Simulation summary

1. Ta-Ir-Cu compound TaIr2Cu [I4/mmm], ruthenium atom occupying an iridium lattice site, on 1 of 16 sublattice sites: r2SCAN+D3(BJ)-ATM N(E) within ~0.4 eV of EF 0.565 states/eV per atom
2. Nb2WS4Se2, sheet: HSEsol N(E) within ~0.4 eV of EF 0.511 states/eV per atom
3. titanium oxide Ti6O7 [C2/m], selenium atom occupying an oxygen lattice site (site 3 of 4), on 1 of 14 sublattice sites: DFT (r2SCAN) N(E) within ~0.4 eV of EF 0.414 states/eV per atom
4. Y6Sb5Se [C2/m], silicon atom occupying an antimony lattice site (site 2 of 3), on 1 of 15 sublattice sites: hybrid DFT (HSE06) N(E) within ~0.4 eV of EF 0.149 states/eV per atom
5. sodium boride Na3B20 [P2/m], fluorine atom occupying a boron lattice site (site 2 of 6), on 1 of 40 sublattice sites: HISS N(E) within ~0.4 eV of EF 0.063 states/eV per atom
6. In7N6As [P1], sulfur atom occupying a nitrogen lattice site (site 3 of 6), on 1 of 12 sublattice sites: SG4 N(E) within ~0.4 eV of EF 0.095 states/eV per atom
7. Ca-Ir-Ga-Sn compound Ca2Ir4Ga3Sn [P-4m2]: TASK N(E) within ~0.4 eV of EF 0.356 states/eV per atom
8. Ti-In compound Ti2In5 [P4/mbm]: DFT (r2SCAN) N(E) within ~0.4 eV of EF 0.629 states/eV per atom
9. ordered W0.5Mo0.5CuAl4 [P312], neutral missing copper atom (next to 9 Al and 3 Mo), cell size N_atoms = 36: DFT (PBEsol) N(E) within ~0.4 eV of EF 0.577 states/eV per atom
10. Ti2CAs [R-3m], V substituting for Ti, 1 in 14: DFT (r2SCAN) N(E) within ~0.4 eV of EF 0.554 states/eV per atom
11. Ru-Ir compound RuIr [I41/amd], gold atom occupying an iridium lattice site, on 1 of 16 sublattice sites: DFT (PBEsol) N(E) within ~0.4 eV of EF 0.963 states/eV per atom
12. Ti2AlC MAX phase [P63/mmc]: vdW-DF3-opt1 N(E) within ~0.4 eV of EF 0.402 states/eV per atom